DFT results

Lu2MoO4(SeO3)2 in No. 2 / the Bethe-Salpeter equation (on r²SCAN's bands) / BSE binding energy of the lowest singlet exciton: 0.971 eV / E(first non-dark singlet) − E(S1): 7 meV / singlet–triplet exchange splitting of the lowest exciton: 420.4 meV
MnAl2O4 spinel / DFT (PBE) / cell volume per atom: 10.1 Å³ per atom